First-principles data

Formula  Theory  Static birefringence Δn (IPA)  Long-wavelength refractive index (IPA)  experimental value
tetragonal strontium molybdate  r2SCAN with independent particles and HSE06's gap, at long wavelengths  0.043  1.95  refractive index 1.91 (at 589 nm)